First-principles data

compound, space group, case, method, remark, result
CaAgZnSi2, I-4m2, -1.5% biaxial strain in the (001) plane, r2SCAN, without LO-TO splitting, highest optical phonon frequency at Γ 457 cm⁻¹
Hg2TiSe2S2, Fmm2, -, HISS, -, cell volume per atom 27.2 A^3/atom
rhombohedral InLaTe2, "R3m, #160", +1% uniaxial strain parallel to [11-20], vdW-DF, -, ΔE vs. the undeformed cell 0.437 meV atom⁻¹; stress along the uniaxial loading direction (positive for tension) 0.295 GPa
La3YLu2Sb3Bi3, Cm, -, optB88-vdW, -, "near-Fermi-level density of states (DOS, window half-width ≈ 0.4 eV) 0.175 states/eV per atom"
cubic Mn4TiSc, "F-43m, #216", (111) in-plane biaxial strain of -3%, PET-OMat-S (machine-learned potential), -, ΔE vs. the undeformed cell 15.57 meV atom⁻¹; avg. in-plane stress (+ = tension) -6.805 GPa
tetragonal WBaS4, "I4_1/a, #88", -, r2SCAN+SOC, -, "calculated direct gap Eg,dir 1.846 eV"
tetragonal lutetium niobate, "P4/nbm, #125", -, r2SCAN, -, ρ 7.859 g/cc; mean nearest-neighbour distance 1.958 Å; lattice parameter a 5.279 Å; length of lattice vector c 5.032 Å; mean nearest-neighbour (NN) distance of niobium for a coordination number of 4 1.888 Å
trigonal ordered Hg0.5Zn0.5Se, "P3m1, #156", -, HSE06, -, "calculated direct gap Eg,dir 0.613 eV"
tetragonal ZnPt2TiLa, "I-4m2, #119", (100) in-plane biaxial strain of +0.75%, PBEsol, without LO-TO splitting, highest optical phonon frequency at Γ 228 cm⁻¹
orthorhombic ordered WIn0.5Ga0.5O4, "Imm2, #44", -, r2SCAN, "doubtful: a missing or small moment may come from starting with too little spin, or none", "near-Fermi-level density of states (DOS, window half-width ≈ 0.4 eV) 0.443 states/eV per atom"
RbNa2TaSe4, I-42m, -, PBEsol, -, orientationally averaged effective hole mass (harmonic average) 1.016 m0; stiffness matrix element C11 39.77 GPa; stiffness matrix element C12 15.35 GPa; stiffness matrix element C13 11.48 GPa; stiffness matrix element C33 21.80 GPa
InBiO3, R-3, -, SCAN0, -, calculated E_gap 3.79 eV